HSE06+D3(BJ) gives Al2S3 (space group #12) (-3% biaxial strain in the (001) plane) a lowest Γ-point phonon frequency excluding acoustic modes (imaginary reported as negative) of 35.62 cm-1. PBEsol gives Rb2InBiI6 (space group #148) an atomic volume of 46.4 Å3/atom.